{"formula": "a Si vacancy near the interface of SiO2 on the polar faces of 4H-SiC (model 4)", "case": "1.3 Å into the 4H-SiC from interface 2, the C face, (000-1), of 4H-SiC against SiO2, at a site bonded to 4 C", "xc": "HISS", "remark": "one site in one model; the defect moves or rebonds away from this site; the same calculation in HSE06 missed its lab check", "effective correlation energy U (charge -2) [eV]": 0.26, "effective correlation energy U (charge -3) [eV]": 0.74}
{"formula": "moly disilicide", "sg": "I4/mmm, No. 139", "case": "Zr-on-Si substitution, rich limits set by the pure elements or spontaneous vacancies, ignoring other compounds", "xc": "optB86b-vdW on r2SCAN geometries", "remark": "not checked against measurements; may not be converged with the cell's size", "solution energy (Mo-rich, Zr from bulk Zr) [eV]": 1.13, "solution energy (Si-rich, Zr from bulk Zr) [eV]": 1.82}
{"formula": "clean Ru(0001)", "case": "ordered monolayer of the phosphonic acid C6H2F5O3P (R-PO(OH)2 → RPO3H* + ½ H2, R = pentafluorophenyl), 3.97 molecules per nm², 2 per cell", "xc": "BEEF-vdW on rev-vdW-DF2 geometries", "remark": "not checked against measurements", "reaction energy per molecule (from the uncoated surface and the gas, negative if favourable) [eV]": -1.99, "work function of the uncoated surface [eV]": 5.24}
{"formula": "aqueous-phase oxidation of Si(SiH₃)(OH)₂-SiH₃ (a model cluster for silicon) by ClO⁻ at the Si-Si bond", "case": "3 further explicit waters, etchant at 1 mol/L, one-step oxidation", "xc": "LC-ωPBE-D3(BJ)/SMD//B3LYP-D4", "remark": "this method missed its lab check", "Gibbs energy of the reactant complex relative to the separated reactants (25 °C) [kJ/mol]": 14.9, "Gibbs energy of the transition state relative to the separated reactants (2 Si-O bonds form, Si-Si breaks and O-Cl breaks, 25 °C) [kJ/mol]": 48.2, "Gibbs energy of the product complex relative to the separated reactants (25 °C) [kJ/mol]": -503.3}
{"formula": "germanium-doped c-BN (F-43m) (Ge on 3.12% of N sites, 2.7×10²¹ Ge atoms per cm³)", "case": "periodic array of neutral dopants, at the undoped r2SCAN lattice, site symmetry 3m, no spin-orbit coupling", "xc": "LAK on r2SCAN geometries", "remark": "not checked against measurements; another form is close in energy, and other methods may prefer it", "computed mean energy of the majority-spin Ge p level in the gap (above the valence band edge) [eV]": 1.88, "computed bottom of the majority-spin Ge p level in the gap (above the valence band edge) [eV]": 1.38, "computed top of the majority-spin Ge p level in the gap (above the valence band edge) [eV]": 2.20, "filling of the majority-spin Ge p level in the gap [%]": 100, "share on Ge of the majority-spin Ge p level in the gap [%]": 33}
{"formula": "theta-Al2O3", "sg": "C2/m", "case": "F on O's site next to N on O's site, charge -1, spin 1/2, on the O site with 3 Al at a mean 1.83 Å and the O site with 4 Al at a mean 1.93 Å, about C1 symmetry, nucleus: O with 3 Al at 1.77 to 1.79 Å, 1.77 Å from the atom with the most spin", "xc": "PBEsol on HSE06 geometries", "remark": "this charge is never the stable one", "isotropic ¹⁷O hyperfine coupling a [MHz]": -140, "axial ¹⁷O hyperfine coupling b (A∥ = a + 2b) [MHz]": -9.08, "quadrupole coupling eQVzz/h of ¹⁷O [MHz]": 2.93, "net spin on the atom (in its Voronoi cell) [electrons]": 0.072}
{"formula": "diffusion of subsurface N toward the Nb(110) surface", "case": "1.6 N atoms/nm², from its most stable site 2.15 to 4.3 Å deep to that up to 2.15 Å deep", "xc": "RPBE + harmonic transition-state theory on rescaled rev-vdW-DF2 geometries and vibrations", "remark": "the same calculation in rev-vdW-DF2 missed its lab check", "log10 of the rate constant in s⁻¹ (200 °C)": -5.7, "log10 of the rate constant in s⁻¹ (300 °C)": -2.4, "log10 of the rate constant in s⁻¹ (400 °C)": -0.1}
{"formula": "Se-site-doped 2H-MoSe₂ (P63/mmc) with an atomic ratio F/(Se + F) of 2.08% (6.7×10²⁰ cm⁻³)", "case": "bulk layered crystal, periodic array of neutral dopants, at the undoped r2SCAN+rVV10 lattice, site symmetry m, no spin-orbit coupling", "xc": "LAK on r2SCAN+rVV10 geometries", "remark": "not checked against measurements; another form is close in energy, and other methods may prefer it; other states lie between the host-like edges", "computed gap between the doped cell's filled and empty bands (at the sampled k-points) [eV]": 0.742}
{"formula": "wurtzite aluminium nitride", "sg": "P6₃mc, No. 186", "case": "Be-on-Al substitution next to a Ti-on-Al substitution, charge +1, spin 1/2, about Cs symmetry, nucleus: N with 3 Al at 1.89 Å, with the most spin", "xc": "r2SCAN on HSE06 geometries", "remark": "in a test radical the isotropic part was over 25% off the all-electron value", "isotropic ¹⁴N hyperfine coupling a [MHz]": 42.8, "axial ¹⁴N hyperfine coupling b (A∥ = a + 2b) [MHz]": 34.3}
{"formula": "amorphous SiO2 with 4.1 F per nm²", "case": "etch step (*O)3SiF + CHF3(g) → (*O)2SiF2 + *OCHF2 (CHF3 breaking the Si-O back bond), at the Si that starts bonded to F at 1.56, O at 1.61, O at 1.62 and O at 1.64 Å, whose 1.64 Å bond breaks, 1.45 nm² cell", "xc": "transition-state theory on HSE06-D3(BJ)//r2SCAN+rVV10", "remark": "r2SCAN+rVV10 missed its lab check on barriers; a lower path may exist; one patch of a glass that a learned potential made; one site of one small amorphous model; the surface is metastable, as it has a lower form", "log10 of the rate of crossing the barrier in s⁻¹ (from the gas at 1 Torr, per free site, 25 °C)": -46.1, "log10 of the rate of crossing the barrier in s⁻¹ (from the gas at 1 Torr, per free site, 250 °C)": -25.4, "log10 of the rate of crossing the barrier in s⁻¹ (from the gas at 1 Torr, per free site, 600 °C)": -14.2, "log10 of the rate constant of crossing the barrier in s⁻¹ (from the adsorbed state, 25 °C)": -40.2, "log10 of the rate constant of crossing the barrier in s⁻¹ (from the adsorbed state, 250 °C)": -17.7, "log10 of the rate constant of crossing the barrier in s⁻¹ (from the adsorbed state, 600 °C)": -5.8}
{"formula": "C diffusion along the coincidence interface of Cu(111) with two sheets of graphene", "case": "matched at 12:13 surface cells, rotated by 16.1°, graphene strained by -1.5% and -1.5%", "xc": "r2SCAN+rVV10", "remark": "the same calculation in r2SCAN missed its lab check; an idealized interface", "segregation energy from its most stable site in bulk Cu (negative if bound) [eV]": -0.25}
{"formula": "dicobalt hexacarbonyl tert-butylacetylene adsorbed on fluorinated bixbyite Y2O3(111), with 3.1 bridging F per nm²", "case": "coverage 0.52 per nm², intact", "xc": "r2SCAN+rVV10", "remark": "a bond of the surface opens", "net Bader charge on the adsorbate [e]": -0.43, "vacuum level shift on adsorption [eV]": 0.75}